crystal	space group	measured	functional	net magnetization [μB per atom]
TaNbVRh	P4mm	-	r2SCAN meta-GGA	0.08
Li2FePd3O8	No. 166	-	r2SCAN meta-GGA	0.29
Ni8In	No. 139	-	r2SCAN meta-GGA	0.49
TlBaMnCl5	No. 15	-	r2SCAN+U+rVV10	0.00
ordered Zr1.5Ti0.5Rh	No. 123	-	r2SCAN meta-GGA	0.00
Th2Fe17	No. 166	saturation moment per atom = 1.57 μB (Th2Zn17 type, 0 K)	r2SCAN meta-GGA	2.23
KCr5S8	C2/m	-	r2SCAN meta-GGA	0.00
La5InSi2	No. 140	-	r2SCAN meta-GGA	0.02
Cr4SiSe8	No. 216	-	r2SCAN meta-GGA	0.00
CsTlNpBr6	No. 163	-	r2SCAN+U	0.33
Ti2Ni2RhIrAl2	P-4m2	-	r2SCAN meta-GGA	0.00
manganous carbonate	No. 13	-	r2SCAN+U	0.00
HfMnCo2Ir2Ga2	P-4m2	-	r2SCAN meta-GGA	0.65
Sc3In2Al	P4/mmm	-	r2SCAN meta-GGA	0.00
RbEuGaTe3	No. 63	-	r2SCAN+rVV10	0.00
Ti3NbZn8	No. 156	-	r2SCAN meta-GGA	0.00